First-principles data

When an O atom (neighbours Ga at 1.84 Å (which has 4 O), Zn at 1.88 Å (3 O), Ga at 1.98 Å (3 O); 3.1 Å from the defect) at an O vacancy (charge 0; the missing O was bonded to 1 Ga and 2 Zn; nearest metals Ga at 1.5 Å, Zn at 1.7 Å, Zn at 2.8 Å, In at 3.1 Å and Ga at 3.6 Å) in low-density amorphous structure of InGaZnO4 at 4.75 grams per cubic centimetre is calculated with LAK with a full core hole on r2SCAN geometries (remark: such values missed their lab check; a learned potential made the glass), the O K-edge XAS onset shift vs. the same atom in the defect-free structure is -1.03 eV and the change in oxygen K-edge X-ray absorption centroid energy from that of the same atom without the defect is -0.06 eV.